First-principles data

r²SCAN+rVV10//rev-vdW-DF2 gives CH₂N(ads) → HCN(ads) + H(ads) on Al-terminated RuAl(100) (remark: the same calculation in rev-vdW-DF2 missed its lab check) an activation barrier from the adsorbed reactant of 1.78 eV.
DFT (r2SCAN) predicts that a pair of substitutional titanium (replacing iridium) and interstitial nitrogen atoms in Ir [#225] (supercell, N_sites = 108) has a Ti-N distance (in the most stable configuration found) of 1.87 Å.
r²SCAN+rVV10 gives one Ne atom on free-standing monolayer h-BN with a ten-atom hole (two fused rings) whose 8 rim atoms each carry one H (permeation TS, relaxed defect asymmetric about the sheet plane, one side designated upper) a harmonic wavenumber of the guest with the sheet held still (highest mode) of 170 cm-1 and a harmonic wavenumber of the guest with the sheet held still (2nd highest mode) of 130 cm-1.
PBE0-D3(BJ) predicts that the gas-phase reaction NbEt5 + H2O → NbEt4(OH) + C2H6 has a magnitude of the transition state's imaginary frequency of 1174 cm-1, a O-H distance in the transition state (breaking bond) of 1.206 Å, a Nb-C distance in the transition state (breaking bond) of 2.428 Å, a C-H distance in the transition state (forming bond) of 1.402 Å and a Nb-O distance in the transition state (forming bond) of 2.230 Å.
r²SCAN+rVV10//rev-vdW-DF2 predicts that the step Al(N(CH₃)₂)Cl₂* → AlCl₂* + N(CH₃)₂* on the Al/Ni-terminated NiAl(110) surface (remark: the same calculation in rev-vdW-DF2 missed its lab check) has an activation barrier from the adsorbed reactant of 1.05 eV and an energy of the transition state relative to the gas-phase reactant of -1.30 eV.
optB88-vdW//rev-vdW-DF2 predicts that the reaction HBr* + O* → OH* + Br* on Mo/N-terminated β-Mo2N(001) (remark: the same calculation in rev-vdW-DF2 missed its lab check; no saddle, as the path falls straight to the products) has an energy of the proposed path's top above the separately adsorbed reactants of 0.09 eV.
rev-vdW-DF2 gives atomic Ir adsorbate on the Si termination of IrSi(011) (b < a < c) a net Bader charge on the adsorbate of -0.90 e, a work function change on adsorption (one adsorbate per 1.57 nm²) of -0.04 eV and a highest harmonic wavenumber of the adsorbate of 156 cm-1.
CCSD(T)//PBE0-D3(BJ) gives the gas-phase reaction V(NtBu)(OH)3 → V(NtBu)(OH)2 + OH (remark: not checked against measurements) a bond dissociation enthalpy at 298 K of 404.7 kJ/mol.
ωB97M-V//ωB97X-D3(BJ) predicts that the gas-phase dissociation Nb(NtBu)(NEt2)3⁻ → Nb(NtBu)(NEt2)2⁻ + NEt2 (remark: not checked against measurements) has a dissociation energy at 0 K of 3.14 eV.
optB88-vdW//r²SCAN+rVV10 gives the reaction BuCCH → C6H9* + H* (by C-H scission, opening one of the surface's Si-O bonds; BuCCH = 1-hexyne) on amorphous SiO₂ with 4.1 OH/nm² (cell footprint 1.45 nm²) (remark: not checked against measurements; one patch of a glass that a learned potential made; the slab has a lower form) a reaction energy (from the separated reactants to the adsorbed products, with the surface annealed) of -0.35 eV.
DFT (r2SCAN) gives interstitial F at the coincidence interface of Al₃Sc(111) with Ta-terminated WC-type TaN(0001) (lowest-energy interstitial site, 1 solute per 0.87 nm², 1:4 surface-cell coincidence, twist 0°, TaN strain -1.6% and -1.6%) (remark: not checked against measurements; an idealized interface, with no sites tried inside the TaN) a segregation energy from an interstitial site in bulk Al3Sc (negative if bound) of -0.29 eV.
r²SCAN+rVV10 predicts that the band of the in-plane vibration of H bonded to three W (mixed with the up-and-down vibration of H bonded to three W; the higher in wavenumber of 2 such; one mode per cell) at the reacting site before the step Cl* + H* → HCl (earlier: HCl dissociates at a bond to H) on bare tungsten (110) substrate (cell covering 1.1 square nanometres) has a share of the named motion in the band of 61 %.
hybrid DFT (HSE06) predicts that an O atom (bonded to 3 Al at 1.77 to 1.78 Å; 3.8 Å into the amorphous Al2O3 from the interface) in a stack of o-HfO₂(100)/a-Al₂O₃ heterostructure (remark: one small model of the interface) has an intrinsic-atomic-orbital (IAO) charge of O (ground state) of -0.90 e.
ωB97M-V//ωB97X-D3(BJ) predicts that the gas-phase dissociative electron attachment e⁻ + InMe2(SiH3) → InMe2 + SiH3⁻ (remark: not checked against measurements) has a thermochemical threshold energy at 0 K of 1.26 eV.
r²SCAN+rVV10 gives a surface O atom (bonded to Ru, and to 2 Si of the adsorbate; 1.1 Å above the adsorbate-free surface's top heavy atom) beside reacted Si2H6 (split into 2 × SiH2 (on O and Ru) and 2 × H (on Ru)) on Ru(0001)-(2×2) with 0.25 ML of O in hcp sites (adsorbate coverage of 0.99 per nm²) (remark: other products may be lower) a bond length O-Ru of 2.35 Å and a bond length O-Si (to the adsorbate) of 1.71 Å.
r²SCAN+rVV10 gives an O dangling bond (backed by one Al) near the interface of amorphous Al2O3 on monolayer MoS2 (0.3 Å into the amorphous Al2O3 from interface 2) (remark: one site in one model; a metastable level in HSE06; includes a wider rearrangement of the stack; the carrier is trapped on other atoms nearby; not converged with the cell's size; the same calculation in HSE06 missed its lab check) a transition level above valence band of monolayer MoS2 (+1/0) of 1.39 eV.
r²SCAN+rVV10 predicts that an inhibitor layer of aniline (bound by aniline + OH* → C6H6N* + H2O) on amorphous HfO₂ with 6.7 OH/nm² (1.19 nm² surface unit cell, packing density 0.8 molecules/nm²) (remark: one patch of a glass that a learned potential made) has a mean length of the N-Hf bonds to the surface of 2.11 Å, a mean Bader charge of a molecule's largest adsorbed fragment of -0.66 e and a change in the cell's dipole moment from the uninhibited surface (positive if its positive end points outward) of -0.05 e Å.
rev-vdW-DF2//r²SCAN+rVV10 gives the etch step (*Ge)2GeCl2 + Cl2(g) → (*Ge)GeCl3 + *GeCl (Cl2 breaking the Ge-Ge back bond; once the site has reacted with 1 Cl2) on Si₀.₅Ge₀.₅(100) (2×1) reconstruction with one Cl on each atom of the dimers (at a site where one Ge atom starts bonded to Cl at 2.14, Cl at 2.25, Ge at 2.43, Ge at 2.53 Å, 1.22 nm² cell) (remark: r2SCAN+rVV10 missed its lab check on barriers; a lower path may exist; includes the strain of a crowded layer; one random arrangement of the alloy) an activation barrier (from the adsorbed state) of 0.43 eV, a transition-state energy (relative to the separated reactants) of 0.29 eV, a reverse barrier of 2.47 eV and an overall barrier (largest rise from any state to a later one) of 0.43 eV.
r²SCAN-D4//ωB97X-D3(BJ) gives gaseous InI3 (name: indium triiodide) (remark: not checked against measurements) a vertical ionization energy of 9.02 eV, an adiabatic ionization energy of 9.08 eV and an adiabatic electron affinity of 2.54 eV.
one-shot HSE06 on r²SCAN+rVV10 orbitals and geometries predicts that a substrate-free ZrO₂ film 5 cation layers thick, cut parallel to the (100) plane of the tetragonal P42/nmc crystal (indexing cell: 3.6 × 3.6 × 5.2 Å, adsorbates: none) (remark: not checked against measurements; the k-mesh can miss a band edge) has an ionisation energy (mean of both faces) of 6.19 eV, an electron affinity (mean of both faces) of 1.46 eV and a computed band gap (counting any surface states) of 4.74 eV.
ωB97X-D3(BJ) predicts that gaseous B(OMe)3 (name: trimethoxyborane) has a Hirshfeld charge on the B atom of 0.30 e and a Hirshfeld charge on each methoxo ligand of -0.10 e.
RPBE on r²SCAN geometries gives Rh substituted at the Ru position in non-crystalline Ru₇₂B₂₈ (site average) (remark: not checked against measurements; a learned potential made the glass) a substitution energy (against bulk Rh and bulk Ru) of -0.12 eV.
one-shot HSE06 on r²SCAN+rVV10 orbitals and geometries gives a slab model of the monoclinic Hf₀.₅Zr₀.₅O₂ (1̄11) surface (P21/c, free-standing, 2 cation layers) (cations ordered in alternating Hf and Zr planes, 4 H₂O per surface, in-plane cell area 44 Å²) (remark: not checked against measurements; some molecules are loosely bound and turn easily; sensitive to the arrangement of H; the k-mesh can miss a band edge) an electron affinity (from the bulk band edge, mean of both faces) of 0.73 eV.
scalar-relativistic Hartree-Fock predicts that a free pair of neutral chromium and osmium atoms (energies in the center-of-mass system, collision at zero impact parameter, lowest state found) (remark: not checked against measurements) has a distance of closest approach (at 300 eV) of 0.848 Å, a distance of closest approach (at 1000 eV) of 0.638 Å and a distance of closest approach (at 3000 eV) of 0.4589 Å.
r²SCAN-D4//ωB97X-D3(BJ) predicts that the gas-phase dissociative electron attachment e⁻ + Ru(CNMe) → Ru⁻ + CNMe (CNMe: methyl isocyanide) (remark: not checked against measurements; an atom's spin-orbit lowering may be too small) has a thermochemical threshold energy at 0 K of 1.35 eV.
DFT (r2SCAN) gives an O atom (bonded to 2 In, 1 Ga and 1 Zn at 1.88 to 2.28 Å) in amorphous InGaZnO4 of low density (4.75 g/cm³) (defect-free, quenched sample 7) (remark: such values missed their lab check; a learned potential made the glass) a quadrupole coupling C_Q of ¹⁷O of 2.64 MHz and a field-gradient asymmetry η of 0.30.
rev-vdW-DF2 predicts that CHCHCHCCH adsorbed on the Al-terminated θ-CuAl₂(001) surface has a shortest bond from adsorbate C to surface Al of 1.96 Å, a longest C-H bond length within the adsorbate of 1.11 Å and a longest C-C bond length within the adsorbate of 1.45 Å.
r²SCAN with semicore states gives an O atom (bonded to 2 In and 2 Zn at 2.06 to 2.20 Å) in amorphous In-Zn-O with In:Zn = 1:3 (pristine, quenched model 1) (remark: such values missed their lab check; a learned potential made the glass) a quadrupole coupling C_Q of ¹⁷O of -3.57 MHz.
r²SCAN + a Boltzmann size-effect model predicts that MnP-type RhSi (J ∥ [100] on (011), single crystal, Fuchs-Sondheimer-type diffuse surfaces with p = 0) (remark: not checked against measurements; its bulk resistivity comes from a calculation that missed its lab check) has a thin-film resistivity at 295 K (5 nm thick) of 441 μΩ cm, a thin-film resistivity at 295 K (10 nm thick) of 342 μΩ cm and a thin-film resistivity at 295 K (20 nm thick) of 291 μΩ cm.
ωB97X-D3(BJ) predicts that gaseous W(CF3)F5⁻ (doublet, anion of: pentafluoro(trifluoromethyl)tungsten) has a largest F-W-F angle of 177 degrees.
optB86b-vdW on r²SCAN geometries gives vacancy-mediated migration of Ru in N1 Zr1 [#225] (occupying the N lattice site, associated with a missing N atom) (remark: not checked against measurements) a solute-vacancy binding energy (positive if they attract) of 0.02 eV.
r²SCAN+rVV10 predicts that t-phase ZrO₂ (P42/nmc) with 12.5% Sc (cation-site basis) and 3.12% compensating O vacancies (O-site basis) (σ = 0, single SQS configuration, Zr₂₈Sc₄O₆₂) (remark: not checked against measurements) has a shortest edge of the pseudocubic cell of 5.075 Å, a middle edge of the pseudocubic cell of 5.077 Å and a longest edge of the pseudocubic cell of 5.149 Å.